DFT results

Q: What does r²SCAN give for NbIr (space group Pmma)?
A: The calculated density is 14.93 g cm⁻³, the formation energy with respect to competing phases is 8 meV atom⁻¹, the cohesive energy per atom is 7.36 eV atom⁻¹ and the DOS at the Fermi level is 0.76 per eV per atom.
Experimentally, NbIr (L1_0, P4/mmm) has a density of 15.2 g/cm³.

Task: estimate the r²SCAN result for GdPd₂Si₂ (space group I4/mmm).
Answer: calculated density 8.24 g cm⁻³, formation energy with respect to competing phases -89 meV atom⁻¹, cohesive energy per atom 5.27 eV atom⁻¹ and DOS at the Fermi level 0.43 per eV per atom